Computed values

Calculations on a surface N atom (bonded to H and Si, and to Si of the adsorbate; donating an H bond to N; level with the adsorbate-free surface's top heavy atom) beside the adsorbed product of the step N-H* + SiHCl3 → N-SiHCl2* + HCl on β-Si3N4(0001) termination carrying 6.0 NH2 + 6.0 NH per nm² (adsorbed at a surface density of 0.67 × 10¹⁴ per cm²) with r2SCAN ΔSCF on r2SCAN+rVV10 geometries (remark: its lab check passed, but had no case like this; the product may have lower forms) yield an EB(N 1s) (adsorbate-free surface E_vac = 0, calibrated to one experimental line) of 401.68 eV, a N 1s binding energy shift relative to the substrate peak of 1.26 eV, an initial-state term of ΔEB(N 1s) relative to the substrate line of 0.81 eV and a relaxation contribution to the N 1s chemical shift with respect to the substrate peak of 0.45 eV.